Calculated properties

Formula  Case  Theory  Remark  Initial-state part of the Ti 2p3/2 shift (relative to Ti bonded to 4 O in gaseous Ti(OiPr)4) [eV]
OH/H-terminated Ge(100)-(2×1) (one of each per dimer, all OH on the same side of the dimer row)  Ti atom (in C9H21O3Ti; bonded to 3 O, and to O of the surface) of the adsorbed product of the step O-H* + Ti(OiPr)4 → O-Ti(OiPr)3* + iPrOH, adsorption density 0.78 nm⁻²  r²SCAN ΔSCF on r²SCAN+rVV10 geometries  not checked against measurements; the product may have lower forms; less sure for a transition metal in a compound  0.65